Calculated properties

r2SCAN+D3(BJ) run on tetragonal Cs₂SnCdCl₆ (P4/mmm) finished: directional harmonic mean hole mass ⟨1/mh*⟩⁻¹ = 0.166 m_0
GGA-PBEsol run on GdScO3 (P3m1) finished: directional harmonic mean hole mass ⟨1/mh*⟩⁻¹ = 0.965 m_0, maximum atom-resolved spin moment = 6.766 Bohr magnetons